Simulation summary

HSE06 on r²SCAN geometries predicts that BAs (F-43m) at 6.25% Ge occupancy of the As site (2.3×10²¹ Ge atoms per cm³) (neutral dopants on a regular lattice, r2SCAN cell of the dopant-free crystal, SOC off) (remark: not checked against measurements) has a ratio of free-hole concentration to dopant concentration of 1 and a computed host E_g without dopants of 1.825 eV.

LAK on r²SCAN+rVV10 geometries gives 2H-phase MoSe₂ (P63/mmc) with 6.25% substitution of Sb for Se (dopant density 2.0×10²¹ cm⁻³) (layered bulk, neutral dopants in a periodic supercell, undoped r2SCAN+rVV10 lattice parameters, without SOC) (remark: not checked against measurements) a ratio of free-hole concentration to dopant concentration of 1.